Computed values

Q: What does DFT-LDA give for AlBaP2O8 [P-3m1]?
A: The wavenumber of the lowest-lying optical phonon at the Brillouin zone centre (negative if imaginary) is -25.15 cm^-1.